Task: estimate the HSE result for Ag2CuF6 in Pnnn.
Answer: calculated smallest direct band-gap energy E<sub>g</sub>,dir 0.46 eV

Q: What does HSE give for Cs3RbAu4 in Pm-3m?
A: The calculated smallest direct band-gap energy E<sub>g</sub>,dir is 2.11 eV and the calculated band-gap energy (incl. SOC) is 2.07 eV.

Task: estimate the r2SCAN+rVV10 result for RuTeS in R-3.
Answer: calculated smallest direct band-gap energy E<sub>g</sub>,dir 0.36 eV

Task: estimate the HSEsol result for Sn<sub>3</sub>InAuCs<sub>4</sub> in P1.
Answer: calculated smallest direct band-gap energy E<sub>g</sub>,dir 0.81 eV, calculated band-gap energy (incl. SOC) 0.72 eV, ρ<sub>calc</sub> 4.46 g/cc and energy relative to competing phases 49 meV atom⁻¹